compound	system	method	remark	core-level Ru 3d5/2 binding-energy shift (relative to the substrate's own line) [eV]
bare, unpassivated (110) RuAl	surface Ru atom (bonded to 6 Al and 4 Ru, and to Ti of the adsorbate; 0.1 Å below the adsorbate-free surface's top heavy atom) beside intact adsorbed TiBr4, θ = 1.00 nm⁻²	PBEsol ΔSCF on r2SCAN+rVV10 geometries	its lab check passed, but had no case like this; partly dissociated, with a bond stretched by over 18%; at best metastable, as a reacted form is lower	0.46